Formula, System, Method, Remark, a [Å]
rock-salt GaN co-doped with 25 at.% Zn and 25 at.% Ti (cation basis), "stress-free, one quasi-random Ga24Zn12Ti12N48 cell", r2SCAN+rVV10, not checked against measurements, 4.251